Computed values

Ca2Ir2Sn2B (C2/m) / r²SCAN / ε2 at 3 eV excluding the intraband (Drude) term 10 / ε2 at 5 eV excluding the intraband (Drude) term 7.1
EuMoO4F (P2_1/c, #14) / r²SCAN / dE_g/dP 17.3 meV/GPa / computed slope of Eg versus the natural logarithm of volume -1.37 eV / computed direct-gap volume deformation potential aV -1.37 eV / normalized volume derivative of the magnetic moment, (V/M)(dM/dV) 0.08 / bulk modulus B 79.1 GPa
Cu2MnGeTe4 (I-42m) / r2SCAN+rVV10 / ΔE to next VB (same spin) 0.01 eV
W2Rh5Ir (Amm2) / r²SCAN / dNN(Rh–Rh) 2.68 Å / shortest W–Rh bond length 2.68 Å / shortest W–Ir bond length 2.69 Å